Calculations on Ba₂Sr₂Zn₄Si₃Ge (space group I4mm) with r2SCAN+SOC yield an energy of formation of -0.44 eV per atom.